Simulation summary

Crystal & Space group & System & Theory & Result \\
\hline
CoNiGeSi & Pm & - & MACE-MPA-0 (machine-learned potential) & atomic volume 13 Å³/atom \\
MnP-type PdSn & - & under biaxial strain of -0.5% in the (010) plane & LAK & DOS near EF (about ±0.2 eV) 0.216 states/eV per atom \\